Within ωB97M-V//r2SCAN+rVV10, the reaction O-Ge(OEt)3* + Sb(SiMe3)3 → O-Ge(OEt)2(Sb(SiMe3)2)* + SiMe3(OEt) (ligand swap with a co-reactant; following O-H* + Ge(OEt)4 → O-Ge(OEt)3* + EtOH; the grafted Ge is bonded to one O of the surface) on silanol-terminated SiO₂(101) in the α-cristobalite structure, αOH = 4.9 OH/nm² (single silanols only) (lateral cell area of 1.63 nm²) (remark: not checked against measurements) is found to have an adsorption energy before reaction, E(adsorbed) − E(separated) of -0.86 eV, an energy of reaction between isolated reactants and isolated products of -1.09 eV, an energy of reaction from isolated reactants to isolated products, at the best site identified of -1.38 eV, a reaction energy from separated reactants to adsorbed products, before desorption of -1.99 eV and an energy cost of desorbing the gaseous product from the surface of 0.90 eV.

The reaction N-H* + Si(OMe)4 → N-Si(OMe)3* + MeOH (first ligand exchange) on β-Si₃N₄(0001) slab with 6.0 NH₂ and 6.0 NH surface sites per nm² (lateral cell size 1.50 nm²) was studied in r2SCAN+rVV10 (remark: not checked against measurements), where its E(pre-reaction complex) − E(surface) − E(gas-phase reactant) equals -0.70 eV, its E(separated products) − E(separated reactants) equals -0.08 eV, its energy of reaction ΔEr at the most favourable site studied (reactants and products both separated) equals -0.14 eV, its reaction energy from isolated reactants to adsorbed products (before desorption) equals -0.33 eV and its ΔE for desorption of the volatile product equals 0.25 eV.

The reaction SnH4(g) + H* → SnH3* + H2(g) (exchange with a surface group; the molecule's Sn atom gives one of its own H atoms to the leaving group, and takes the surface's) at a surface Si atom on hydrogen-covered (111) surface of silicon (lateral cell size 1.15 nm²) was studied in r2SCAN+rVV10 (remark: not checked against measurements), where its E(pre-reaction complex) − E(surface) − E(gas-phase reactant) equals -0.15 eV, its E(separated products) − E(separated reactants) equals -0.50 eV, its reaction energy from isolated reactants to adsorbed products (before desorption) equals -0.50 eV and its ΔE for desorption of the volatile product equals 0.00 eV.

The etch step (*Ge)SiF3 + H2O(g) → *GeH + SiF3(OH)(g) (H2O breaking the last Si-Ge back bond) on Ge(111), with one H on each top Ge atom (1.25 nm² cell) was studied in RPBE//r2SCAN+rVV10 (remark: not checked against measurements), where its E_ads = E(surface + reactant) − E(surface) − E(reactant) equals 0.15 eV, its E(separated products) − E(separated reactants) equals -0.78 eV, its reaction energy from separated reactants to adsorbed products equals -0.69 eV and its energy required to desorb the volatile reaction product equals -0.09 eV.